- Cr1 Ga2 Pt4 (No. 72): r²SCAN ΔEf -0.48 eV atom⁻¹
- Ba2 O1 (No. 129): r2SCAN+rVV10 ΔEf -1.83 eV atom⁻¹
- Ga2 Hf2 Os3 (No. 139): r²SCAN ΔEf -0.56 eV atom⁻¹
- F3 O3 Sb1 Se1 (No. 166): vdW-DF-cx ΔEf -1.53 eV atom⁻¹